DFT results

Cs2Sb2TeS3 in P-1, Sn replacing Sb
functional: derived from HSE06, and from the study of a defect (r²SCAN+rVV10, against HSE06's band edges, with one trapped carrier's self-interaction removed)
energy separation between the dopant's acceptor level and the closer band edge: 0.91 eV

InAs3O6 in P-1, Ge on As's site
functional: derived from HSE06, and from the study of a defect (r²SCAN+rVV10, against HSE06's band edges)
energy separation between the dopant's acceptor level and the closer band edge: 2.05 eV

KNaGa2O4 in Pc, Zn replacing Ga
functional: derived from HSE06, and from the study of a defect (r²SCAN, against HSE06's band edges, with one trapped carrier's self-interaction removed)
energy separation between the dopant's acceptor level and the closer band edge: 1.98 eV

CaGaSiN3 in Cc, B replacing Si
functional: derived from HSE06, and from the study of a defect (r²SCAN, against HSE06's band edges)
energy separation between the dopant's acceptor level and the closer band edge: 1.23 eV

Mg2CdTe3 in Pnnm, Li on Mg's site
functional: derived from HSE06, and from the study of a defect (r²SCAN+rVV10, against HSE06's band edges, with one trapped carrier's self-interaction removed)
energy separation between the dopant's acceptor level and the closer band edge: 0.63 eV

Cu2Zn2Ge3I12 in P-1, Ga replacing Ge
functional: derived from HSE06, and from the study of a defect (r²SCAN+rVV10, against HSE06's band edges)
energy separation between the dopant's acceptor level and the closer band edge: 1.05 eV

Sr10PbBi4HfO24 in P-1, Na replacing Sr
functional: derived from HSE06, and from the study of a defect (r²SCAN, against HSE06's band edges)
energy separation between the dopant's acceptor level and the closer band edge: 1.03 eV

CsSbSe2 in P21/c, Sn replacing Sb
functional: derived from HSE06, and from the study of a defect (r²SCAN, against HSE06's band edges, with one trapped carrier's self-interaction removed)
energy separation between the dopant's acceptor level and the closer band edge: 0.90 eV

RbAlAs2S5 in P1, Ge replacing As
functional: derived from HSE06, and from the study of a defect (r²SCAN, against HSE06's band edges, with one trapped carrier's self-interaction removed)
energy separation between the dopant's acceptor level and the closer band edge: 1.20 eV

SiS2 in Ibam, B replacing Si
functional: derived from HSE06, and from the study of a defect (r²SCAN+rVV10, against HSE06's band edges, with one trapped carrier's self-interaction removed)
energy separation between the dopant's acceptor level and the closer band edge: 1.47 eV

TlAlAs2S5 in P1, Ge replacing As
functional: derived from HSE06, and from the study of a defect (r²SCAN, against HSE06's band edges)
energy separation between the dopant's acceptor level and the closer band edge: 1.19 eV

K2NiF4-type Sr2SnO4 in I4/mmm, Na replacing Sr
functional: derived from HSE06, and from the study of a defect (r²SCAN, against HSE06's band edges, with one trapped carrier's self-interaction removed)
energy separation between the dopant's acceptor level and the closer band edge: 1.13 eV

SiTe2 in I-42d, B on Si's site
functional: derived from HSE06, and from the study of a defect (r²SCAN, against HSE06's band edges)
energy separation between the dopant's acceptor level and the closer band edge: 1.01 eV

Ba3Ca4H12Br2 in P-6, Na replacing Ca
functional: derived from HSE06, and from the study of a defect (r²SCAN, against HSE06's band edges)
energy separation between the dopant's acceptor level and the closer band edge: 1.96 eV

Mg3HfSn4I18 in P3, In replacing Sn
functional: derived from HSE06, and from the study of a defect (r²SCAN+rVV10, against HSE06's band edges, with one trapped carrier's self-interaction removed)
energy separation between the dopant's acceptor level and the closer band edge: 1.22 eV

Zn2SbI in I-42d, Li replacing Zn
functional: derived from HSE06, and from the study of a defect (r²SCAN+rVV10, against HSE06's band edges)
energy separation between the dopant's acceptor level and the closer band edge: 0.68 eV

Sc2Sn3Br12 in P21/m, In replacing Sn
functional: derived from HSE06, and from the study of a defect (r²SCAN+rVV10, against HSE06's band edges)
energy separation between the dopant's acceptor level and the closer band edge: 1.67 eV

Bi2Si2O7 in C2/m, B replacing Si
functional: derived from HSE06, and from the study of a defect (r²SCAN, against HSE06's band edges, with one trapped carrier's self-interaction removed)
energy separation between the dopant's acceptor level and the closer band edge: 0.83 eV

BaSnSi5N8 in Cm, B replacing Si
functional: derived from HSE06, and from the study of a defect (r²SCAN, against HSE06's band edges)
energy separation between the dopant's acceptor level and the closer band edge: 1.48 eV

NaCd2AlO4 in Pmn21, Li replacing Cd
functional: derived from HSE06, and from the study of a defect (r²SCAN, against HSE06's band edges, with one trapped carrier's self-interaction removed)
energy separation between the dopant's acceptor level and the closer band edge: 1.22 eV

AcVO4 in I41/amd, Si replacing vanadium
functional: derived from HSE06, and from the study of a defect (r²SCAN, against HSE06's band edges, with one trapped carrier's self-interaction removed)
energy separation between the dopant's acceptor level and the closer band edge: 1.77 eV

Ba9La2S12 in C2/m, K on Ba's site
functional: derived from HSE06, and from the study of a defect (r²SCAN+rVV10, against HSE06's band edges, with one trapped carrier's self-interaction removed)
energy separation between the dopant's acceptor level and the closer band edge: 0.73 eV